Calculated properties

Sr2ZrRuO6 in C2/m, +1% uniaxial strain along [100] by MACE-MPA-0 (machine-learned potential) -> average volume per atom 13.5 Å3/atom
PbHgSe2 in P3m1, no. 156 by LDA -> theoretical VBM–CBM gap 0.30 eV
TaWMo2Si8 in Cmm2, no. 35 by PBEsol -> average volume per atom 13.6 Å3/atom
aluminum tantalate (AlTaO4) in P1, no. 1 by PBE -> total energy with respect to the Cmc21-ordered phase -134.7 meV atom⁻¹